DFT results

Ga3AlN3P (P3m1); PET-MAD-S 1.6 (machine-learned potential); K0 151 GPa